DFT results

r²SCAN run on BaZn2O3 in Immm, No. 71 finished: net moment = 0.00 μB/atom
r2SCAN+rVV10 run on ZnIn2GeP4 in I-42m, No. 121 finished: energy of formation = -0.29 eV/atom